DFT results

r2SCAN+rVV10 run on Rb₂Se₃Ti (space group P1̄) finished: hole effective mass at 15° from [111̄] = 1.8 m₀, hole effective mass at 11° from [111] = 6.2 m₀, hole effective mass at 17° from [11̄0] = 10 m₀
r2SCAN+rVV10 run on Ta2O5 (space group C2/m) finished: hole effective mass along the c axis = 1.2 m₀, mh* (∥ b) = 2.5 m₀, hole effective mass along [100] = 32 m₀